Q: What does HSE give for LaUO₂I₂ [P4mm]?
A: The calculated band gap is 1.8 eV.

Q: What does r2SCAN+rVV10 give for LaFeB [P4/nmm]?
A: The states at the Fermi level per eV per atom of its element (La 5d) is 0.44, the states at the Fermi level per eV per atom of its element (La 4f) is 0.045, the states at the Fermi level per eV per atom of its element (Fe 3d) is 0.32 and the states at the Fermi level per eV per atom of its element (B 2p) is 0.097.